{"compound": "InGaZnO4 (amorphous, quench rate = 3 K/ps)", "system": "In atom (neighbours O at 2.00, 2.01, 2.11, 2.35 and 2.58 Å; nearest metal In at 3.36 Å; 4.61 Å from the defect) at an O vacancy (charge +1; the missing O was bonded to 3 Ga; nearest metals Ga at 1.9 Å, Ga at 1.9 Å, Ga at 2.2 Å, Ga at 2.9 Å and Zn at 3.4 Å)", "method": "LAK on r²SCAN geometries", "remark": "a learned potential made the glass; this form is never the stable one in HSE06", "net s spin on the atom (in its PAW sphere) [electrons]": -0.001, "net p spin on the atom (in its PAW sphere) [electrons]": -0.001, "net d spin on the atom (in its PAW sphere) [electrons]": 0.000}